r²SCAN-D4//ωB97X-D3(BJ) run on gas-phase ion-pair formation e⁻ + InMe2(SiH3) → InMe2⁺ + SiH3⁻ + e⁻ (remark: not checked against measurements) finished: thermochemical threshold energy at 0 K = 7.09 eV
r²SCAN+rVV10 run on tetragonal polymorph of ZrO2 (P42/nmc) with silicon replacing 6.25% of the host cations, epitaxially strained to the (001) plane of the polar phase at -3% biaxial strain, in its own lowest-energy orientation, single Zr30Si2O64 SQS (remark: not checked against measurements; the tetragonal cell is distorted, and is tetragonal only on average) finished: mean optical permittivity = 4.93
RPBE run on Cu in the Σ5 (001) twist grain boundary of FCC Ir, one impurity atom per 0.74 nm² (remark: the same calculation in r2SCAN missed its lab check) finished: segregation energy from a substitutional site in bulk Ir (negative if bound) (most stable site) = -0.30 eV
HSE06 run on polar orthorhombic (Pca21) ZrO2 with N on 3.12% of the anion sites and F on 3.12% of the anion sites, stress-free Zr32O60N2F2 cell, monodomain, 1 = long axis, 3 = polarization direction with fluorite as the nonpolar reference (remark: not checked against measurements) finished: piezoelectric constant e33 = -1.13 C/m², piezoelectric constant e31 = -1.87 C/m², piezoelectric constant e32 = -1.65 C/m², piezoelectric constant e15 = -0.33 C/m², piezoelectric constant e24 = 0.58 C/m²
r²SCAN+rVV10 run on clean (111) facet of Cu, H2O adsorbed on a full inhibitor layer of butylphosphonic acid (bound by BuPO3H2 → PC4H10O3* + ½ H2; 5.4 per nm²), 1.48 nm² supercell (remark: includes a rearrangement of the surface) finished: shortest distance from the molecule's O to the surface's Cu = 1.99 Å, shortest distance from the molecule's H to the surface's O = 1.62 Å, net Bader charge of the adsorbed molecule = 0.05 e
a collision-limit estimate on PBE0-D3(BJ) with Lindemann falloff run on the gas-phase reaction MoOBr2 → MoOBr + Br (remark: not checked against measurements) finished: log10 of an upper bound on the rate constant in s⁻¹ (300 °C, in 100 Pa of N2) = -20.1
r²SCAN+rVV10 run on one Ir atom on free-standing monolayer 1T-HfS2 with two S vacancies, one in each face and as close as they can be, where it lands finished: Bader charge of Ir = -1.17 e, shortest Ir-Hf distance = 2.52 Å
transition-state theory on r²SCAN+rVV10 run on a-Zn2SiO4, reaction Si-O + HF → Si-F + H-O of one molecule with one Si-O bond, one site chosen for a low-lying TS, bond length 1.6 Å, attacked Si neighbors: 4 O, leaving O neighbors: 1 Si + 1 Zn, Si–O–Zn angle: 109° (remark: not checked against measurements; a learned potential made the glass; other bonds change too; the search is unsure in glasses with a metal; rough, as the saddle's unstable mode wasn't resolved; a higher saddle may lie on the way; no tunnelling or back reaction) finished: log10 of the rate per bond in s⁻¹ (in equilibrium with the gas at 1 bar, 400 °C) = 8.1, log10 of the rate per bond in s⁻¹ (in equilibrium with the gas at 1 bar, 900 °C) = 7.5
r²SCAN+rVV10//rev-vdW-DF2 run on adsorbed SiCl on the Si-terminated (111) surface of C54-phase TiSi2 at a preadsorbed Si coverage of 17.6 atoms nm⁻², surface cell area 1.36 nm² (remark: the same calculation in rev-vdW-DF2 missed its lab check on clean surfaces; the surface itself rearranges; the layer rearranges into a lower form than its reference; an adsorbed state may be short-lived; the layer has a lower arrangement that the search missed; the search may have missed a lower arrangement of the layer) finished: formation energy (against SiH4(g), HCl(g) and H2(g)) = -1.25 eV, change in adsorption energy from the clean surface (positive if weaker) = -0.34 eV
ωB97M-V//ωB97X-D3(BJ) run on gas-phase dissociation GeMeI3⁺ (rearranged) → GeI3⁺ + CH3 (remark: not checked against measurements) finished: dissociation energy at 0 K = 1.67 eV
rev-vdW-DF2 run on CHCHCHCCH* → CHCHCCH* + CH* on the Si-terminated (10-11) surface of hexagonal MoSi2 (remark: this method missed its lab check) finished: activation barrier from the adsorbed reactant = 1.35 eV
PBEsol ΔSCF on r²SCAN+rVV10 geometries run on uncovered (110) face of molybdenum, Cl atom (in Cl2Mo; bonded to Mo, and to Mo of the surface) of the adsorbed product of the step MoCl3* → MoCl2* + Cl* (earlier: MoCl5 dissociates at its bond to Cl, then the fragment gives Cl to the face), at a coverage of 0.89/nm² (remark: its lab check passed, but had no case like this; the product may have lower forms) finished: core-level Cl 2p3/2 binding energy (from the Fermi level, calibrated to one measured line) = 198.90 eV
r²SCAN-D4//ωB97X-D3(BJ) run on gas-phase ion-pair formation e⁻ + Bi(OMe)2 → Bi(OMe)⁻ + OCH3⁺ (rearranged) + e⁻ (remark: not checked against measurements) finished: thermochemical threshold energy at 0 K = 8.28 eV
rev-vdW-DF2 run on the reaction SiH2CH3* → SiHCH3* + H* on Si-terminated NiSi2(111) finished: Si-H distance in the transition state (breaking bond) = 1.58 Å, magnitude of the transition state's imaginary frequency (rigid slab) = 184 cm-1, net Bader charge on the adsorbate in the transition state = 0.07 e, zero-point correction to the forward barrier = -0.05 eV
PBE0-D3(BJ)//ωB97X-D3(BJ) run on gas-phase reaction Zn(C2H5)2 + HCl → Zn(C2H5)Cl + C2H6 finished: reaction enthalpy at 298 K = -171.3 kJ/mol
ωB97M-V//ωB97X-D3(BJ) run on unimolecular decomposition of AsH2(g) to AsH(g) and H(g) (remark: not checked against measurements) finished: bond dissociation energy at 0 K = 2.93 eV
PBEsol on HSE06 geometries run on Si2N2O (Cmc21), Fe on Si's site, charge +1, spin 3/2, about C1 symmetry, nucleus: N with 2 Si at 1.74 to 1.76 Å and 1 Fe at 1.80 Å, 1.8 Å from the atom with the most spin (remark: the ground state is unsure) finished: isotropic ¹⁴N hyperfine coupling a = 0.11 MHz, axial ¹⁴N hyperfine coupling b (A∥ = a + 2b) = 2.93 MHz, net spin on the atom (in its Voronoi cell) = 0.160 electrons
B2GP-PLYP-D3(BJ)//ωB97X-D3(BJ) run on gas-phase dissociative electron attachment e⁻ + Mo(iPrCp)H2 → MoH2⁻ + iPrCp (remark: not checked against measurements) finished: thermochemical threshold energy at 0 K = 2.74 eV
r²SCAN with semicore states run on a-InGaZnO4 (cooling rate 270 K/ps), O atom (bonded to 1 In, 1 Ga and 2 Zn at 1.89 to 2.35 Å), defect-free, melt-quenched sample 2 (remark: such values missed their lab check; a learned potential made the glass) finished: quadrupole coupling C_Q of ¹⁷O = 3.58 MHz
r²SCAN+rVV10 run on ZnEt2 adsorbed on W(110), with half a layer of O in threefold hollows (2×1), non-dissociative adsorption, θ = 0.88 nm⁻² (remark: at best metastable, as a reacted form is lower in r2SCAN+rVV10) finished: deformation energy of the surface = 0.56 eV, deformation energy of the adsorbate = 1.47 eV, interaction energy of the deformed adsorbate and surface = -3.35 eV, nonlocal dispersion term of the adsorption energy = -0.66 eV
PBE0-D3(BJ)//ωB97X-D3(BJ) run on gas-phase electron-impact dissociative ionization PH2Cl + e⁻ → Cl⁺ + PH2 + 2e⁻ (remark: not checked against measurements) finished: thermochemical threshold energy at 0 K = 16.28 eV
transition-state theory on HSE06-D3(BJ)//r²SCAN+rVV10 run on amorphous SiO2 with 4.1×10¹⁴ OH/cm², reaction [C6H4N3]* + MoO2Cl2 → Cl* + [C6H4N3]MoO2Cl at a full inhibitor layer of benzotriazole (bound by benzotriazole + OH* → C6H4N3* + H2O; 2.1 per nm²), 1.45 nm² supercell, gas pressure 10 Pa (remark: not checked against measurements; an unconfirmed saddle; one patch of a glass that a learned potential made; the slab has a lower form; with estimated vibrations) finished: log10 of the rate constant of the reaction from the adsorbed state in s⁻¹ (400 °C) = 2.3
rev-vdW-DF2 run on reaction cyclo[CCCHCHCHCH]* → CHCHCHCHCC* on Mo/N-terminated β-Mo2N(001) (remark: not checked against measurements) finished: reaction energy (each species adsorbed separately) = 0.38 eV
optB88-vdW on rev-vdW-DF2 geometries run on bare Ru(0001), ordered monolayer of the alkyne C20H38 (R-C≡CH → RCC* + ½ H2, R = octadecyl), 3.97 molecules per nm², 1 per cell (remark: this kind of calculation missed its lab check; such changes were mostly too negative; noisy by about 0.05 eV) finished: change in work function on coating = -1.24 eV
PBEsol on HSE06 geometries run on 4H-silicon carbide, interstitial Fe atom (Fe_i), 4H polytype, charge +1, spin 3/2, about C3v symmetry, nucleus: Si with 4 C at 1.86 to 1.94 Å and 1 Fe at 2.48 Å, 2.48 Å from the atom with the most spin, mean of 3 alike finished: net spin on the atom (in its Voronoi cell) = 0.007 electrons
ωB97M-V//ωB97X-D3(BJ) run on gas-phase ligand exchange Rh(cod)Cp + AlH3 → RhH(cod) + AlH2Cp, cod: 1,5-cyclooctadiene (remark: not checked against measurements) finished: reaction enthalpy at 298 K = 124.0 kJ/mol, Gibbs energy of reaction at 100 °C and 1 bar = 107.2 kJ/mol, Gibbs energy of reaction at 200 °C and 1 bar = 102.5 kJ/mol, Gibbs energy of reaction at 300 °C and 1 bar = 97.8 kJ/mol, Gibbs energy of reaction at 400 °C and 1 bar = 93.1 kJ/mol
LAK on r²SCAN geometries run on amorphous Ga2O3, Ga atom (bonded to 4 O; 3.10 Å from the defect) at an O vacancy holding two H (charge +2; as one H on metal and a hydroxyl; the missing O was bonded to 3 Ga; nearest metals Ga at 1.8 Å, Ga at 1.8 Å, Ga at 2.6 Å, Ga at 3.1 Å and Ga at 3.5 Å) (remark: such values missed their lab check; a learned potential made the glass) finished: quadrupole coupling C_Q of ⁷¹Ga = -13.3 MHz
LDA run on Al-doped rutile TiO2 with 2 Al replacing Ti and 1 O vacancy per 8 formula units, most stable candidate in the search, -1% biaxially strained (110) layer with Cm symmetry, rutile prototype axes with b ≥ a, monodomain at 0 K with no strain relaxation (remark: the same calculation in r2SCAN+rVV10 missed its lab check; undoped rutile TiO2 comes out much too soft) finished: permittivity between fields of ±1 MV/cm (normal to the film) = 29.7, polarization induced by 1 MV/cm (normal to the film, in the stiffer sense) = 2.39 μC/cm², energy density stored at 1 MV/cm (normal to the film, in the stiffer sense) = 1.17 J/cm³
PBE0-D3(BJ) on r²SCAN+rVV10 geometries run on amorphous BN with sp² bonding, one Ne atom, lowest-energy site in one cell, centered 3.11 Å from the nearest atom of the pristine glass, shortest contact Ne–B 3.11 Å (remark: not checked against measurements; the glass is a bond-switching model) finished: solution energy (from the free gas, negative if bound) = -0.11 eV
PBEsol run on Sb substituting for Si at the coincidence interface of B20 CoSi(001) with Ta-terminated WC-type TaN(0001), one solute atom per 1.54 nm², matched at 8:21 surface cells, rotated by 0°, TaN strained by -0.5% and -1.5% (remark: not checked against measurements; an idealized interface, with no sites tried inside the TaN; the interface was relaxed in a higher electronic state) finished: segregation energy from a substitutional site in bulk CoSi (negative if bound) (most stable site) = -1.18 eV
RPBE//rev-vdW-DF2 run on the reaction RuH2(PF3)4* → RuH2(PF3)3* + PF3* on Ru/Si-terminated CsCl-type RuSi(110) finished: energy of the transition state relative to the gas-phase reactant = 1.21 eV
RPBE//PBE0-D3(BJ) run on the gas-phase reaction cyclo[C(CH3)CH2CH2CH2CH] → cyclo[C(CH3)CHCH2CHCH] + H2 (remark: not checked against measurements) finished: reaction enthalpy at 298 K = 80.7 kJ/mol